First-principles data

r2SCAN+SOC run on AgSbTe2 in P-3m1 finished: density of states N(E) averaged over approximately EF ± 0.4 eV = 0.478 states/eV per atom
AM05 run on Au2 Ca5 Sn1 in Fmmm, neutral V_Sn defect, 32-atom cell finished: density of states N(E) averaged over approximately EF ± 0.4 eV = 0.696 states/eV per atom
rev-vdW-DF2 run on Ag1 Al7 La2 in P4mm, neutral V_Al defect (site 4 of 5), 40-atom cell finished: density of states N(E) averaged over approximately EF ± 0.4 eV = 0.366 states/eV per atom
r²SCAN run on Heusler Co2MnGa, Sn_Ga defect, 1 in 8 finished: density of states N(E) averaged over approximately EF ± 0.4 eV = 0.764 states/eV per atom, degree of spin polarisation around EF = 5.51 %, total magnetization of the cell = 36.14 μ_B, largest on-site spin moment = 3.118 μ_B
HSE06 run on Mg2 O4 V1 in Fd-3m, C_O defect, 1 in 16 finished: density of states N(E) averaged over approximately EF ± 0.4 eV = 0.000 states/eV per atom, total magnetization of the cell = 2 μ_B, largest on-site spin moment = 0.814 μ_B
r²SCAN run on 4Hb-TaSe2 finished: density of states N(E) averaged over approximately EF ± 0.4 eV = 0.537 states/eV per atom
vdW-DF-cx run on Ag1 Ca2 In1 in Fm-3m, Pt_Ag defect, 1 in 8 finished: density of states N(E) averaged over approximately EF ± 0.4 eV = 0.634 states/eV per atom
PBEsol run on Pt2 Sn1 Sr5 in I4/mcm, Ca_Sr defect (3-fold site), 10% Ca finished: density of states N(E) averaged over approximately EF ± 0.4 eV = 0.539 states/eV per atom
HSE06 run on Ge1 Mn3 in P63/mmc, Ag_Ge defect, 25% Ag finished: density of states N(E) averaged over approximately EF ± 0.4 eV = 0.428 states/eV per atom, degree of spin polarisation around EF = -43.21 %, total magnetization of the cell = 51.6 μ_B, largest on-site spin moment = 4.372 μ_B
PBEsol run on In2 N1 Ni6 in Fm-3m, neutral V_Ni defect, 36-atom cell (remark: doubtful: the average over energy may be far from the value at the Fermi level itself, and can even change the other way) finished: density of states N(E) averaged over approximately EF ± 0.4 eV = 0.619 states/eV per atom
PBEsol run on K2VFCl4 in P4/mmm finished: density of states N(E) averaged over approximately EF ± 0.4 eV = 0.416 states/eV per atom, degree of spin polarisation around EF = 100 %, largest on-site spin moment = 1.560 μ_B
MN12-L run on Nb2 Ru6 Ta1 Ti3 in P-3m1 finished: density of states N(E) averaged over approximately EF ± 0.4 eV = 0.786 states/eV per atom